Simulation summary

HSE06 predicts that ZnNi₂In (Pmm2) (in the unit cell of ZnPt₂In) has a calculated E_g of 0.0 eV.